Relaxed structures from a DFT study of the etch step (*N)2(*NH)Hf(NH2) + HF(g) + H2O(g) → (*N)2(*NH)HfF + H2O(g) + NH3(g) (HF replacing NH2, with H2O as the proton's relay; Hf in place of the reacting Si atom; the site also has a dative bond to *NH) on β-Si3N4(0001) with 6.0 NH2 and 6.0 NH per nm²

They can include metastable forms, forms that only their symmetry keeps from distorting, and reference structures, such as a clean host or a free molecule. Many lattices were held, and may come from another functional. Learned potentials proposed many of the starting structures, and made any amorphous part.

A slab (1 F, 48 H, 1 Hf, 69 N, 1 O and 44 Si atoms), relaxed in r2SCAN+rVV10 with the first 60 atoms held:
164
Lattice="13.1581 0 0 -6.5791 11.3953 0 0 0 25" pbc="T T F"
H 10.907 0.976 6
H 6.859 1.361 6
H 1.971 1.461 6
H 4.328 4.775 6
H 0.28 5.159 6
H 8.55 5.26 6
H -2.251 8.573 6
H 6.859 8.958 6
H 1.971 9.058 6
H 4.546 1.866 6.36
H -0.657 2.727 6.36
H 9.269 3.005 6.359
H -2.033 5.664 6.36
H 5.922 6.525 6.36
H 2.689 6.803 6.359
H 4.546 9.463 6.36
H -0.657 10.323 6.36
H -3.89 10.602 6.359
N 8.772 0 7.197
Si 10.487 0.212 7.197
Si 7.731 1.379 7.197
Si 1.52 2.207 7.197
N -0.203 2.392 7.197
N 4.609 2.426 7.197
N 8.752 2.779 7.197
N 2.193 3.798 7.197
Si 3.908 4.011 7.197
Si 1.152 5.177 7.197
Si 8.099 6.006 7.197
N -1.97 6.225 7.197
N 6.376 6.191 7.197
N 2.173 6.577 7.197
N -4.386 7.597 7.197
Si -2.672 7.809 7.197
Si 7.731 8.975 7.197
Si 1.52 9.804 7.197
N -0.203 9.989 7.197
N 4.609 10.023 7.197
N -4.406 10.375 7.197
N 4.386 0 8.649
N 10.985 1.02 8.649
N 1.97 1.372 8.649
N 6.783 1.406 8.649
Si 5.059 1.591 8.649
Si -1.152 2.42 8.649
Si 9.251 3.586 8.649
N -2.193 3.799 8.649
N 4.406 4.818 8.649
N 0.203 5.205 8.649
N 8.549 5.171 8.649
Si -1.52 5.389 8.649
Si 5.427 6.218 8.649
Si 2.672 7.384 8.649
N 4.386 7.597 8.649
N -2.173 8.617 8.649
N 1.97 8.969 8.649
N 6.782 9.003 8.649
Si 5.059 9.188 8.649
Si -1.152 10.017 8.649
Si -3.908 11.183 8.649
N 8.766 0.019 10.132
Si 10.491 0.21 10.106
Si 7.726 1.41 10.118
Si 1.506 2.218 10.082
N -0.219 2.401 10.102
N 4.608 2.414 10.098
N 8.754 2.811 10.11
N 2.198 3.807 10.145
Si 3.916 4.004 10.109
Si 1.159 5.194 10.114
Si 8.086 5.997 10.104
N -1.951 6.211 10.099
N 6.359 6.193 10.095
N 2.183 6.598 10.103
N 8.767 7.581 10.131
Si -2.669 7.794 10.106
Si 7.733 8.962 10.099
Si 1.518 9.816 10.097
N -0.204 9.974 10.086
N 4.614 10.015 10.095
N -4.36 10.312 10.051
N 2 1.289 11.402
Si 5.044 1.559 11.544
Si -1.142 9.974 11.54
Si -3.857 11.151 11.45
N 10.995 1.005 11.562
N 6.77 1.459 11.58
Si -1.143 2.403 11.585
Si 9.249 3.621 11.577
N 4.429 4.793 11.579
N 0.232 5.21 11.582
N 8.542 5.203 11.571
Si -1.493 5.382 11.563
Si 5.419 6.219 11.555
Si 2.668 7.423 11.559
N 4.394 7.613 11.649
N -2.177 8.597 11.562
N 1.959 8.996 11.557
N 6.814 9.087 11.576
Si 5.082 9.208 11.564
N -2.162 11.355 11.573
N -2.182 3.796 11.665
N 4.306 2.327 12.931
N -2.018 6.251 12.932
N 6.45 6.282 12.916
N -0.16 10.019 12.931
Si 10.455 0.245 13.023
N -0.142 2.353 12.987
N 8.733 2.766 12.966
Si 8.148 6.091 13.016
N 2.173 6.565 12.951
Si 7.756 9.072 13.046
Si 1.528 9.83 13.019
N 4.545 10.059 12.952
N -4.393 10.497 12.96
N 8.751 0.022 13.145
Si 7.712 1.398 13.053
Si 3.922 4.038 13.06
Si 1.155 5.186 13.062
Si -2.648 7.827 13.058
N -4.371 7.699 13.165
Hf 1.803 1.892 13.294
N 2.24 3.884 13.33
H 9.498 2.696 13.64
H -0.446 3.098 13.625
H -2.407 5.622 13.634
H 2.92 6.543 13.644
H 6.044 6.87 13.636
H 4.062 9.428 13.597
H -3.619 10.497 13.631
H -0.668 10.395 13.727
H 4.738 1.936 13.77
N 10.849 1.146 14.436
H 5.582 4.993 14.433
N 0.128 5.12 14.45
N 8.685 5.292 14.437
N 2.092 9.02 14.438
N 6.825 1.512 14.516
N 4.592 4.786 14.451
N -2.09 8.461 14.548
N 6.857 9.18 14.509
H 5.928 9.581 14.469
H 11.805 1.398 14.629
H 8.457 4.327 14.621
H -0.568 5.842 14.578
H 1.778 8.072 14.594
H -1.079 8.465 14.621
H 6.177 0.796 14.83
H 6.476 2.422 14.79
H -2.415 9.355 14.908
F -2.328 11.391 15.014
H 6.938 8.439 15.189
N 1.704 0.782 15.301
H 10.316 0.925 15.266
H 4.338 4.285 15.298
H 0.628 4.932 15.31
H 8.852 5.842 15.266
H 2.029 9.576 15.282
H -5.52 11.384 15.26
H 2.663 0.371 15.372
H 4.292 1.319 15.896
H 1.545 1.31 16.153
O 4.151 2.216 16.31
H 4.655 2.196 17.128

A slab (1 F, 48 H, 1 Hf, 69 N, 1 O and 44 Si atoms), relaxed in r2SCAN+rVV10 with the first 60 atoms held:
164
Lattice="13.1581 0 0 -6.5791 11.3953 0 0 0 25" pbc="T T F"
H 10.907 0.976 6
H 6.859 1.361 6
H 1.971 1.461 6
H 4.328 4.775 6
H 0.28 5.159 6
H 8.55 5.26 6
H -2.251 8.573 6
H 6.859 8.958 6
H 1.971 9.058 6
H 4.546 1.866 6.36
H -0.657 2.727 6.36
H 9.269 3.005 6.359
H -2.033 5.664 6.36
H 5.922 6.525 6.36
H 2.689 6.803 6.359
H 4.546 9.463 6.36
H -0.657 10.323 6.36
H -3.89 10.602 6.359
N 8.772 0 7.197
Si 10.487 0.212 7.197
Si 7.731 1.379 7.197
Si 1.52 2.207 7.197
N -0.203 2.392 7.197
N 4.609 2.426 7.197
N 8.752 2.779 7.197
N 2.193 3.798 7.197
Si 3.908 4.011 7.197
Si 1.152 5.177 7.197
Si 8.099 6.006 7.197
N -1.97 6.225 7.197
N 6.376 6.191 7.197
N 2.173 6.577 7.197
N -4.386 7.597 7.197
Si -2.672 7.809 7.197
Si 7.731 8.975 7.197
Si 1.52 9.804 7.197
N -0.203 9.989 7.197
N 4.609 10.023 7.197
N -4.406 10.375 7.197
N 4.386 0 8.649
N 10.985 1.02 8.649
N 1.97 1.372 8.649
N 6.783 1.406 8.649
Si 5.059 1.591 8.649
Si -1.152 2.42 8.649
Si 9.251 3.586 8.649
N -2.193 3.799 8.649
N 4.406 4.818 8.649
N 0.203 5.205 8.649
N 8.549 5.171 8.649
Si -1.52 5.389 8.649
Si 5.427 6.218 8.649
Si 2.672 7.384 8.649
N 4.386 7.597 8.649
N -2.173 8.617 8.649
N 1.97 8.969 8.649
N 6.782 9.003 8.649
Si 5.059 9.188 8.649
Si -1.152 10.017 8.649
Si -3.908 11.183 8.649
N 8.762 0.017 10.126
Si 10.484 0.209 10.103
Si 7.724 1.408 10.118
Si 1.51 2.217 10.085
N -0.216 2.401 10.101
N 4.607 2.414 10.098
N 8.751 2.809 10.107
Si 3.92 4.004 10.11
Si 1.16 5.196 10.115
Si 8.086 5.998 10.102
N -1.949 6.21 10.1
N 6.361 6.192 10.094
N 2.183 6.6 10.104
N 8.771 7.581 10.127
Si -2.666 7.795 10.107
Si 7.737 8.962 10.096
Si 1.514 9.816 10.096
N -0.207 9.974 10.086
N 4.616 10.018 10.093
N -4.363 10.319 10.057
N 2.199 3.81 10.151
N 2.006 1.3 11.413
Si 5.042 1.557 11.545
Si -1.14 9.977 11.546
Si -3.864 11.156 11.463
N 10.977 1.009 11.554
N 6.768 1.458 11.579
Si -1.152 2.395 11.572
Si 9.246 3.616 11.573
N 4.438 4.791 11.58
N 0.231 5.217 11.593
N 8.543 5.199 11.567
Si -1.499 5.377 11.562
Si 5.426 6.222 11.56
Si 2.679 7.434 11.552
N 4.403 7.618 11.643
N -2.169 8.593 11.564
N 1.961 9 11.556
N 6.819 9.081 11.57
Si 5.089 9.214 11.563
N -2.168 11.354 11.574
N -2.185 3.792 11.66
N 4.316 2.333 12.935
N -2.029 6.229 12.942
N 6.45 6.283 12.926
N 2.202 6.574 12.946
N -0.158 10.028 12.932
N 4.567 10.074 12.948
Si 10.457 0.246 13.023
N -0.163 2.322 12.975
N 8.731 2.765 12.964
Si 8.146 6.089 13.01
Si 7.754 9.06 13.037
Si 1.528 9.836 13.02
N -4.406 10.5 12.981
N 8.753 0.026 13.14
Si 7.706 1.396 13.055
Si 3.927 4.037 13.058
Si 1.175 5.206 13.054
Si -2.641 7.821 13.059
N -4.363 7.694 13.153
Hf 1.785 1.914 13.305
N 2.243 3.899 13.334
H 9.495 2.699 13.638
H -2.504 5.606 13.599
H 2.971 6.536 13.614
H 6.105 6.966 13.601
H 4.146 9.442 13.63
H -3.616 10.495 13.637
H -0.597 2.872 13.714
H -0.672 10.419 13.725
H 4.733 1.908 13.766
N 4.571 4.811 14.442
N 8.713 5.279 14.421
H -0.63 5.883 14.377
N 2.098 9.027 14.438
N 6.774 8.989 14.449
N 10.835 1.132 14.456
N 6.823 1.524 14.518
H 5.538 5.098 14.476
N 0.189 5.288 14.503
N -2.068 8.442 14.547
H 8.443 4.322 14.595
H 1.795 8.073 14.575
H -1.057 8.374 14.611
H 6.048 9.677 14.592
H 11.786 1.308 14.746
H 6.129 0.839 14.821
H 6.528 2.456 14.779
H -2.29 9.399 14.836
F -2.112 11.274 14.863
H 10.229 0.923 15.239
H 3.173 0.553 15.307
N 2.193 0.982 15.328
H 4.187 4.557 15.341
H 0.749 5.68 15.258
H 8.808 5.828 15.263
H 7.237 8.713 15.304
H 1.995 9.573 15.284
H 0.032 3.811 15.448
H 1.542 0.216 15.493
O 0.088 2.961 15.974
H 2.068 1.639 16.095
H -0.697 2.969 16.53

A slab (45 H, 1 Hf, 69 N and 44 Si atoms), relaxed in r2SCAN+rVV10 with the first 60 atoms held:
159
Lattice="13.1581 0 0 -6.5791 11.3953 0 0 0 25" pbc="T T F"
H 10.907 0.976 6
H 6.859 1.361 6
H 1.971 1.461 6
H 4.328 4.775 6
H 0.28 5.159 6
H 8.55 5.26 6
H -2.251 8.573 6
H 6.859 8.958 6
H 1.971 9.058 6
H 4.546 1.866 6.36
H -0.657 2.727 6.36
H 9.269 3.005 6.359
H -2.033 5.664 6.36
H 5.922 6.525 6.36
H 2.689 6.803 6.359
H 4.546 9.463 6.36
H -0.657 10.323 6.36
H -3.89 10.602 6.359
N 8.772 0 7.197
Si 10.487 0.212 7.197
Si 7.731 1.379 7.197
Si 1.52 2.207 7.197
N -0.203 2.392 7.197
N 4.609 2.426 7.197
N 8.752 2.779 7.197
N 2.193 3.798 7.197
Si 3.908 4.011 7.197
Si 1.152 5.177 7.197
Si 8.099 6.006 7.197
N -1.97 6.225 7.197
N 6.376 6.191 7.197
N 2.173 6.577 7.197
N -4.386 7.597 7.197
Si -2.672 7.809 7.197
Si 7.731 8.975 7.197
Si 1.52 9.804 7.197
N -0.203 9.989 7.197
N 4.609 10.023 7.197
N -4.406 10.375 7.197
N 4.386 0 8.649
N 10.985 1.02 8.649
N 1.97 1.372 8.649
N 6.783 1.406 8.649
Si 5.059 1.591 8.649
Si -1.152 2.42 8.649
Si 9.251 3.586 8.649
N -2.193 3.799 8.649
N 4.406 4.818 8.649
N 0.203 5.205 8.649
N 8.549 5.171 8.649
Si -1.52 5.389 8.649
Si 5.427 6.218 8.649
Si 2.672 7.384 8.649
N 4.386 7.597 8.649
N -2.173 8.617 8.649
N 1.97 8.969 8.649
N 6.782 9.003 8.649
Si 5.059 9.188 8.649
Si -1.152 10.017 8.649
Si -3.908 11.183 8.649
N 8.765 0.02 10.139
Si 10.492 0.214 10.107
Si 7.727 1.41 10.112
Si 1.507 2.202 10.1
N -0.22 2.4 10.103
N 4.612 2.414 10.098
N 8.753 2.808 10.106
Si 3.912 4.004 10.111
Si 1.159 5.189 10.116
Si 8.083 5.996 10.103
N -1.95 6.212 10.099
N 6.36 6.19 10.094
N 2.183 6.595 10.099
N 8.771 7.578 10.133
Si -2.667 7.792 10.097
Si 7.738 8.962 10.093
Si 1.517 9.818 10.095
N -0.205 9.982 10.085
N 4.612 10.019 10.091
N -4.353 10.31 10.056
N 2.196 3.801 10.152
N 1.996 1.28 11.421
Si 5.036 1.564 11.547
N -2.17 8.603 11.549
Si -1.139 9.983 11.54
Si -3.877 11.151 11.475
N 10.983 1.016 11.562
N 6.77 1.454 11.578
Si -1.137 2.412 11.59
Si 9.26 3.62 11.565
N 4.43 4.795 11.578
N 0.233 5.225 11.585
N 8.537 5.191 11.568
Si -1.489 5.391 11.567
Si 5.419 6.218 11.556
Si 2.671 7.42 11.552
N 4.393 7.611 11.639
N 1.963 8.996 11.551
N 6.807 9.061 11.558
Si 5.08 9.203 11.554
N -2.168 11.356 11.613
N -2.182 3.808 11.657
N 4.345 2.361 12.93
N -2.025 6.271 12.935
N 6.441 6.279 12.922
N 2.169 6.582 12.948
N -0.149 10.007 12.932
N 4.558 10.064 12.934
Si 10.473 0.242 13.026
Si 7.727 1.39 13.021
N -0.171 2.378 12.997
N 8.754 2.751 12.953
Si 8.133 6.07 13.009
Si -2.671 7.845 13.018
Si 7.728 9.044 13.029
Si 1.547 9.817 13.018
N -4.419 10.46 12.972
Si 3.919 4.053 13.065
Si 1.153 5.201 13.069
N 8.758 0.019 13.185
N -4.381 7.674 13.175
Hf 1.79 1.927 13.349
N 2.246 3.92 13.354
H 9.525 2.672 13.621
H -2.422 5.64 13.632
H 2.923 6.559 13.632
H 6.093 6.961 13.597
H 4.175 9.428 13.634
H -3.631 10.344 13.616
H -0.545 10.631 13.631
H -0.54 3.058 13.667
H 4.708 1.924 13.776
N 6.713 1.403 14.44
N 4.582 4.811 14.449
N 8.686 5.247 14.423
N -2.233 8.753 14.425
N 2.098 9.004 14.44
N 6.733 8.963 14.437
N 10.885 1.121 14.454
H 8.436 4.274 14.534
H 5.547 5.103 14.494
N 0.121 5.172 14.453
H 11.862 1.323 14.621
H -0.552 5.914 14.573
H 1.773 8.061 14.599
H -1.249 8.902 14.603
H 6.097 9.733 14.598
H 6.385 2.311 14.75
H 7.127 0.925 15.232
H 10.424 0.791 15.293
N 2.035 1.171 15.272
H 4.166 4.596 15.343
H 0.587 4.936 15.318
H 8.62 5.76 15.292
H -2.714 8.464 15.267
H 7.235 8.724 15.283
H 2.077 9.559 15.286
H 2.066 0.196 15.54
H 2.125 1.727 16.115

A slab (1 F, 48 H, 1 Hf, 69 N, 1 O and 44 Si atoms), relaxed in r2SCAN+rVV10 with the first 60 atoms held:
164
Lattice="13.1581 0 0 -6.5791 11.3953 0 0 0 25" pbc="T T F"
H 10.907 0.976 6
H 6.859 1.361 6
H 1.971 1.461 6
H 4.328 4.775 6
H 0.28 5.159 6
H 8.55 5.26 6
H -2.251 8.573 6
H 6.859 8.958 6
H 1.971 9.058 6
H 4.546 1.866 6.36
H -0.657 2.727 6.36
H 9.269 3.005 6.359
H -2.033 5.664 6.36
H 5.922 6.525 6.36
H 2.689 6.803 6.359
H 4.546 9.463 6.36
H -0.657 10.323 6.36
H -3.89 10.602 6.359
N 8.772 0 7.197
Si 10.487 0.212 7.197
Si 7.731 1.379 7.197
Si 1.52 2.207 7.197
N -0.203 2.392 7.197
N 4.609 2.426 7.197
N 8.752 2.779 7.197
N 2.193 3.798 7.197
Si 3.908 4.011 7.197
Si 1.152 5.177 7.197
Si 8.099 6.006 7.197
N -1.97 6.225 7.197
N 6.376 6.191 7.197
N 2.173 6.577 7.197
N -4.386 7.597 7.197
Si -2.672 7.809 7.197
Si 7.731 8.975 7.197
Si 1.52 9.804 7.197
N -0.203 9.989 7.197
N 4.609 10.023 7.197
N -4.406 10.375 7.197
N 4.386 0 8.649
N 10.985 1.02 8.649
N 1.97 1.372 8.649
N 6.783 1.406 8.649
Si 5.059 1.591 8.649
Si -1.152 2.42 8.649
Si 9.251 3.586 8.649
N -2.193 3.799 8.649
N 4.406 4.818 8.649
N 0.203 5.205 8.649
N 8.549 5.171 8.649
Si -1.52 5.389 8.649
Si 5.427 6.218 8.649
Si 2.672 7.384 8.649
N 4.386 7.597 8.649
N -2.173 8.617 8.649
N 1.97 8.969 8.649
N 6.782 9.003 8.649
Si 5.059 9.188 8.649
Si -1.152 10.017 8.649
Si -3.908 11.183 8.649
N 8.761 0.017 10.125
Si 10.483 0.208 10.102
Si 7.724 1.409 10.118
Si 1.513 2.22 10.079
N -0.216 2.398 10.109
N 4.608 2.414 10.097
N 8.754 2.809 10.11
N 2.2 3.809 10.133
Si 3.92 4.004 10.107
Si 1.162 5.194 10.108
Si 8.086 5.998 10.103
N -1.953 6.209 10.099
N 6.36 6.194 10.096
N 2.183 6.601 10.107
N 8.768 7.581 10.126
Si -2.669 7.794 10.106
Si 7.734 8.96 10.097
Si 1.514 9.816 10.097
N -0.207 9.975 10.087
N 4.614 10.016 10.096
N -4.364 10.316 10.057
N 2.016 1.299 11.397
Si 5.041 1.559 11.545
Si -1.143 9.978 11.543
Si -3.864 11.152 11.463
N 10.969 1.011 11.558
N 6.767 1.46 11.578
Si -1.149 2.391 11.581
Si 9.25 3.619 11.576
N 4.436 4.793 11.573
N 0.23 5.208 11.572
N 8.548 5.201 11.568
Si -1.494 5.382 11.562
Si 5.425 6.219 11.564
Si 2.668 7.431 11.563
N -2.176 8.599 11.559
N 1.959 9.002 11.559
N 6.814 9.078 11.571
Si 5.084 9.208 11.565
N -2.168 11.356 11.575
N -2.179 3.792 11.675
N 4.394 7.613 11.656
N 4.321 2.339 12.934
N -2.009 6.25 12.934
N 6.451 6.269 12.93
N -0.165 10.025 12.934
Si 10.444 0.238 13.016
N -0.173 2.287 13.009
N 8.728 2.766 12.965
Si 3.918 4.042 13.049
Si 1.163 5.198 13.04
Si 8.15 6.09 13.012
N 2.154 6.591 12.964
Si 7.75 9.063 13.039
Si 1.521 9.834 13.023
N 4.565 10.073 12.95
N -4.42 10.515 12.989
N 8.743 0.028 13.136
Si 7.7 1.4 13.054
Si -2.641 7.828 13.056
N 2.228 3.884 13.246
N -4.364 7.699 13.15
Hf 1.799 1.911 13.285
H -2.402 5.634 13.645
H 2.912 6.548 13.645
H 6.101 6.941 13.613
H 4.141 9.44 13.631
H 9.464 2.754 13.668
H -0.678 10.427 13.72
H -3.638 10.52 13.657
H 4.733 1.917 13.769
H -0.757 2.624 13.772
N 8.719 5.29 14.431
N 2.095 9.041 14.448
N 6.764 8.971 14.447
N 10.844 1.097 14.478
N 6.825 1.527 14.523
N 4.494 4.813 14.454
N 0.273 5.268 14.544
N -2.079 8.458 14.546
H 8.392 4.359 14.64
H 5.45 5.112 14.563
H -0.294 6.108 14.623
H 1.8 8.088 14.614
H -1.065 8.446 14.595
H 6.041 9.66 14.594
H -0.376 4.498 14.673
H 6.133 0.841 14.826
H 11.782 0.99 14.839
H 6.516 2.457 14.777
H -2.347 9.396 14.849
F -2.176 11.31 14.853
H 10.169 0.922 15.214
H 3.207 0.702 15.31
H 3.99 4.638 15.316
H 8.801 5.867 15.257
H 7.239 8.709 15.3
H 2.012 9.603 15.286
N 2.262 1.215 15.39
H 1.614 0.552 15.806
H 1.498 4.608 15.796
H 2.33 2.026 16.012
O 2.086 4.104 16.417
H 1.907 4.48 17.283

A slab (45 H, 1 Hf, 69 N and 44 Si atoms), relaxed in r2SCAN+rVV10 with the first 60 atoms held:
159
Lattice="13.1581 0 0 -6.5791 11.3953 0 0 0 25" pbc="T T F"
H 10.907 0.976 6
H 6.859 1.361 6
H 1.971 1.461 6
H 4.328 4.775 6
H 0.28 5.159 6
H 8.55 5.26 6
H -2.251 8.573 6
H 6.859 8.958 6
H 1.971 9.058 6
H 4.546 1.866 6.36
H -0.657 2.727 6.36
H 9.269 3.005 6.359
H -2.033 5.664 6.36
H 5.922 6.525 6.36
H 2.689 6.803 6.359
H 4.546 9.463 6.36
H -0.657 10.323 6.36
H -3.89 10.602 6.359
N 8.772 0 7.197
Si 10.487 0.212 7.197
Si 7.731 1.379 7.197
Si 1.52 2.207 7.197
N -0.203 2.392 7.197
N 4.609 2.426 7.197
N 8.752 2.779 7.197
N 2.193 3.798 7.197
Si 3.908 4.011 7.197
Si 1.152 5.177 7.197
Si 8.099 6.006 7.197
N -1.97 6.225 7.197
N 6.376 6.191 7.197
N 2.173 6.577 7.197
N -4.386 7.597 7.197
Si -2.672 7.809 7.197
Si 7.731 8.975 7.197
Si 1.52 9.804 7.197
N -0.203 9.989 7.197
N 4.609 10.023 7.197
N -4.406 10.375 7.197
N 4.386 0 8.649
N 10.985 1.02 8.649
N 1.97 1.372 8.649
N 6.783 1.406 8.649
Si 5.059 1.591 8.649
Si -1.152 2.42 8.649
Si 9.251 3.586 8.649
N -2.193 3.799 8.649
N 4.406 4.818 8.649
N 0.203 5.205 8.649
N 8.549 5.171 8.649
Si -1.52 5.389 8.649
Si 5.427 6.218 8.649
Si 2.672 7.384 8.649
N 4.386 7.597 8.649
N -2.173 8.617 8.649
N 1.97 8.969 8.649
N 6.782 9.003 8.649
Si 5.059 9.188 8.649
Si -1.152 10.017 8.649
Si -3.908 11.183 8.649
N 8.765 0.022 10.139
Si 10.492 0.216 10.108
Si 7.726 1.412 10.113
Si 1.507 2.202 10.1
N -0.22 2.402 10.102
N 4.611 2.413 10.097
N 8.753 2.81 10.105
Si 3.915 4.003 10.113
Si 1.159 5.188 10.117
Si 8.083 5.995 10.103
N -1.949 6.211 10.1
N 6.358 6.191 10.095
N 2.184 6.595 10.1
N 8.771 7.577 10.134
Si -2.666 7.79 10.097
Si 7.738 8.961 10.093
Si 1.518 9.82 10.094
N -0.205 9.981 10.084
N 4.611 10.019 10.091
N -4.353 10.308 10.054
N 2.197 3.801 10.155
N 1.992 1.278 11.42
Si 5.033 1.558 11.543
N -2.167 8.599 11.549
Si -1.14 9.981 11.538
Si -3.879 11.15 11.473
N 10.984 1.019 11.563
N 6.767 1.457 11.578
Si -1.134 2.413 11.592
Si 9.262 3.62 11.565
N 4.437 4.79 11.585
N 0.237 5.226 11.588
N 8.533 5.19 11.568
Si -1.486 5.391 11.569
Si 5.418 6.219 11.557
Si 2.669 7.425 11.55
N 4.391 7.612 11.643
N 1.963 9 11.552
N 6.806 9.06 11.558
Si 5.078 9.205 11.554
N -2.169 11.35 11.606
N -2.18 3.809 11.657
N 4.322 2.343 12.919
N -2.028 6.268 12.937
N 6.439 6.294 12.927
N 2.159 6.59 12.946
N -0.151 10.011 12.932
N 4.554 10.068 12.934
Si 10.47 0.248 13.027
Si 7.721 1.396 13.025
N -0.164 2.381 12.995
N 8.755 2.752 12.951
Si 8.133 6.071 13.009
Si -2.671 7.844 13.019
Si 7.73 9.045 13.026
Si 1.545 9.823 13.017
N -4.417 10.458 12.97
Si 3.93 4.04 13.075
Si 1.155 5.2 13.076
N 8.755 0.024 13.189
N -4.381 7.674 13.175
Hf 1.803 1.932 13.349
N 2.256 3.93 13.374
H 9.52 2.68 13.625
H -2.43 5.637 13.63
H 6.119 7.02 13.571
H 4.174 9.432 13.635
H -3.63 10.345 13.615
H -0.545 10.645 13.623
H -0.544 3.049 13.669
H 2.891 6.619 13.651
H 4.699 1.922 13.767
N 6.698 1.426 14.434
H 5.537 5.195 14.411
N 8.687 5.244 14.421
N -2.233 8.756 14.422
N 2.089 9.006 14.443
N 6.73 8.962 14.432
N 10.887 1.127 14.453
H 8.408 4.278 14.53
N 4.689 4.652 14.481
N 0.124 5.179 14.456
H 11.865 1.322 14.62
H -0.566 5.905 14.581
H 1.718 8.08 14.611
H -1.25 8.917 14.592
H 6.093 9.733 14.588
H 6.357 2.338 14.723
H 7.098 0.962 15.24
H 10.422 0.805 15.292
N 2.032 1.159 15.263
H 0.56 4.901 15.324
H 4.119 4.875 15.282
H 8.595 5.758 15.287
H -2.708 8.466 15.267
H 7.232 8.732 15.28
H 2.063 9.572 15.281
H 2.043 0.182 15.526
H 2.186 1.709 16.1
